Calculated properties

formula & space group & case & functional & remark & result & observed \\
\hline
AlGa2Sc3N6 & Cm, monoclinic & biaxially strained by +1.6% in the (100) plane & AM05 & - & calculated E_g 2.27 eV & - \\
baddeleyite TiO2 & - & biaxially strained by -0.5% in the (010) plane & DFT (PBEsol) & - & electron effective mass m* 1.62 m0 & unstrained TiO2 (anatase, I41/amd): electron mass 1 m_e (approximate) \\
Sn5S9Se & - & 2D sheet, biaxial in-plane strain ε = +1% & HSE06@PBE & - & calculated E_g 1.97 eV & - \\
AlRbSiO4 & P6_3, hexagonal & uniaxial strain ∥ [11-20]: -1.5% & DFT (PBE) & - & mean lateral strain ε_lat 0.278 % & - \\
W2SSe3 & P3m1, trigonal & uniaxial strain ∥ [1-100]: -0.5% & GFN1-xTB (tight binding) & - & hole effective mass (harmonic mean over directions) 0.773 m0; energy relative to the unstrained structure 0.265 meV atom⁻¹; axial stress under uniaxial loading (tensile positive) -0.926 GPa & - \\
SnSi4C5 & Imm2, orthorhombic & biaxially strained by +1% in the (001) plane & DFT-LDA & - & hole effective mass (harmonic mean over directions) 0.603 m0 & - \\
TaNbN2 & Imm2 & - & r2SCAN meta-GGA & - & formation energy -1.34 eV/atom & - \\
hexagonal MgCsCl3 & - & biaxially strained by +0.5% in the (0001) plane & DFT (PBE) & without LO-TO splitting & highest phonon wavenumber at q = 0 (without LO–TO splitting) 361 cm^-1 & - \\